Computed values

PBEsol run on As1 Be1 Ge1 P1 [R3m, no. 160], (11-20) facet, 3.8 Å film finished: surface energy per unit area = 0.72 J/m2
PBEsol run on rutile MoO2 [P42/mnm] (remark: doubtful) finished: density of electronic states g(E) within roughly 0.2 eV on either side of the Fermi level = 0.429 states/eV per atom, electron spin polarization in an energy window around EF = 41.92 %
r2SCAN run on gamma-TiCu [P4/nmm], (001) surface, 11.8 Å film finished: surface energy per unit area = 2.71 J/m2
PBE+D3(BJ) run on ordered In0.5Ga0.5S0.5Se0.5 [P3m1, no. 156], two-dimensional structure, 2 layers finished: electron effective mass m* = 0.17 m0